Calculated properties

Tl2CaSnCl6 [R3] was studied in HSE06, where its computed direct band gap equals 4.01 eV, its computed electronic band gap E_g with SOC included equals 3.86 eV and its computed minimum vertical band gap in the presence of SOC equals 3.86 eV.
Within r²SCAN, Ru2KP2 [I4/mmm] is found to have a CIELAB lightness L* of 64, an a* (CIELAB colour) of -1, a CIE b* of -7 and a CIELAB chroma of 7.
Within r²SCAN, LiRh [P-6m2] is found to have a bulk elastic modulus of 118 GPa.
Within r²SCAN, Al4Rh5Ti [P4/mmm] is found to have an absorptive part ε_2 of the interband dielectric function averaged from 800 to 2500 nm of 32.
Tl2C2O4 [P21/c] was studied in r²SCAN shifted to the HSE06 gap, where its static index of refraction (electronic only) equals 1.97, its electronic part of the relative permittivity (ε_el) equals 3.90, its refractive index n (λ = 589 nm) equals 2.04, its long-wavelength refractive-index anisotropy equals 0.241, its birefringence Δn at 589 nm equals 0.270 and its reciprocal dispersive power equals 22.
Cu2Rb3F6 [I4/mmm] was studied in r²SCAN+U, where its CIELAB lightness L* equals 22, its a* (CIELAB colour) equals -3, its CIE b* equals -4 and its CIELAB chroma equals 5.
Within r²SCAN, SnGaPt6 [I-42m] is found to have a plasma energy ħω_p of 2.89 eV, a Fermi-surface rms average of v_F of 3.14 ×10⁵ m/s, a ρλ of 19.3 ×10⁻¹⁶ Ω m², a minimum plasma frequency of 2.88 eV, a plasma frequency along the direction where it is highest of 2.89 eV and a resistivity × MFP along the best axis of 19.1 ×10⁻¹⁶ Ω m².
RbScO2 [P63/mmc] was studied in r²SCAN, where its ΔE_hull equals 0.0 meV per atom, its cohesive energy per atom equals 5.55 eV/atom and its density ρ equals 4.61 g/cm^3.
WTe2 [R3m] was studied in r²SCAN+rVV10, where its basal-plane hole effective mass equals 0.92 mₑ and its effective mass of holes in the c direction equals 1.6 mₑ.
TiBi25O39 [P1] was studied in r²SCAN+U, where its NN Ti–O separation equals 1.82 Å and its NN Bi–O separation equals 2.07 Å.
Within r²SCAN+U, InMnF3 [Ama2] (remark: elastically unstable) is found to have a density ρ of 4.06 g/cm^3.
Within r²SCAN, Zn3ZrY [Cmcm] is found to have a CIELAB lightness L* of 74, an a* (CIELAB colour) of 6, a CIE b* of 10 and a CIELAB chroma of 12.
NiSbS [P213] was studied in r²SCAN, where its average net Bader charge per Ni atom equals 0.17 e, its average net Bader charge per Sb atom equals 0.64 e and its average net Bader charge per S atom equals -0.81 e.
C13H11F6N4P [P21/m] was studied in r²SCAN+rVV10, where its electron band mass equals 21.00 mₑ.
RbCaNpCl6 [P-31c] was studied in r²SCAN+U, where its net magnetization equals 0.15 T.
Within r²SCAN, Al2Ga2GeO8 [C2/m] is found to have a DOS effective mass m_d* of the conduction band of 0.34 mₑ, an effective density of states in the conduction band at 300 K of 5.1e+18 cm^-3, an energy separation between the two lowest conduction bands of 2.77 eV, a hole effective mass of 5.7 mₑ, a valence band DOS mass of 7.6 mₑ and a N_V (300 K) of 5.3e+20 cm^-3.
IrNdBa3O6 [R-3c] was studied in r²SCAN, where its electron effective mass in the ab plane equals 4.3 mₑ and its m_e* along c equals 0.39 mₑ.
ScVO8Se2 [P21/c] was studied in r²SCAN shifted to the HSE06 gap, where its lowest photon energy with direct absorption coefficient α_dir ≥ 1 μm⁻¹ equals 4.21 eV, its computed onset energy in excess of the band gap E_g equals 0.07 eV, its lowest photon energy with direct absorption coefficient α_dir ≥ 10 μm⁻¹ equals 4.50 eV, its α at 589 nm (direct transitions only) equals 0.00 per μm and its ideal solar cell efficiency for a 0.5 μm thick absorber with direct absorption only equals 0.0 %.
Within r²SCAN, AgBa [Pnma] (remark: metallic, and in good metals electrons carry most of the heat) is found to have a Wiedemann–Franz estimate of κ_e at T = 300 K of 14 W/m·K, a ratio of bulk modulus to shear modulus of 2.08, a speed of longitudinal sound waves of 2.62 km/s, a v_t of 1.42 km/s, an average sound velocity of 1.58 km/s, a characteristic Debye temperature Θ of 142 K and a minimum phonon thermal conductivity of 0.28 W/m·K.
Within r²SCAN+U, Tl2Mn(H2P2O7)2·2H2O [P-1] is found to have a bulk elastic modulus of 23 GPa.
Within r²SCAN, Ga2MnSe4 [I-4] is found to have a Mn 3d electron count per atom (filled states) of 5.3, a normalized first moment of the occupied Mn 3d projected density of states about the VBM of -2.62 eV, a Ga 4s electron count per atom (filled states) of 1.0, a normalized first moment of the occupied Ga 4s projected density of states about the VBM of -7.11 eV, a Ga 4p electron count per atom (filled states) of 1.7 and a Se 4p electron count per atom (filled states) of 4.6.
Bi5Au2Sr5 [C2/m] was studied in r²SCAN+rVV10, where its NN Au–Bi separation equals 2.82 Å, its d_NN(Bi–Bi) equals 3.21 Å, its NN Sr–Au separation equals 3.38 Å and its NN Sr–Bi separation equals 3.40 Å.
Within HSE06, C14H26AuF6N10Ni2O4P [P-1] is found to have a computed electronic band gap of 3.84 eV.
Within r²SCAN, GaZn4Ni15 [P4/mmm] is found to have a cell volume per atom of 11.0 Å^3/atom.
Within r²SCAN, Rh3La6P [P21/m] is found to have a plasma energy ħω_p of 1.53 eV, a Fermi-surface rms average of v_F of 2.19 ×10⁵ m/s, a ρλ of 50.3 ×10⁻¹⁶ Ω m², a minimum plasma frequency of 1.36 eV, a plasma frequency along the direction where it is highest of 1.75 eV and a resistivity × MFP along the best axis of 40.3 ×10⁻¹⁶ Ω m².
Within r²SCAN+rVV10, Bi2InFr3 [Ibam] is found to have a computed electronic band gap of 0.12 eV.
W3Nb2B2 [C2/m] was studied in r²SCAN, where its V_zz at the Nb nucleus equals 3.90 ×10²¹ V/m², its (V_xx − V_yy)/V_zz at the Nb site equals 0.24, its Nb quadrupolar coupling constant C_Q (absolute value) equals 30.2 MHz, its highest Nb NQR frequency equals 5.01 MHz, its V_zz at the B nucleus equals 0.31 ×10²¹ V/m² and its (V_xx − V_yy)/V_zz at the B site equals 0.33.
Within HSE06, PdK2At4 [P4/mmm] is found to have a computed electronic band gap of 0.92 eV.
Within r²SCAN, YBaKSi2O7 [P21/c] is found to have a Bader volume averaged over K sites of 20.0 Å3, a Bader volume averaged over Ba sites of 23.5 Å3, a Bader volume averaged over Y sites of 12.5 Å3, a Bader volume averaged over Si sites of 2.8 Å3 and a Bader volume averaged over O sites of 16.5 Å3.
Within r²SCAN, BaSn2F6 [C2/c] is found to have a hole effective mass at 14° from the a* axis of 1.9 mₑ, a hole eff. mass (b direction) of 5.6 mₑ and a m_h* (14° from c) of 5.9 mₑ.
Au2SrF8 [I-4] was studied in r²SCAN, where its DOS effective mass m_d* of the conduction band equals 13 mₑ, its effective density of states in the conduction band at 300 K equals 1.1e+21 cm^-3, its energy separation between the two lowest conduction bands equals 0.01 eV, its hole effective mass equals 29 mₑ, its valence band DOS mass equals 21 mₑ and its N_V (300 K) equals 2.3e+21 cm^-3.
YCu2AlSi [I4mm] was studied in r²SCAN, where its N(E_F) equals 0.30 per eV per atom.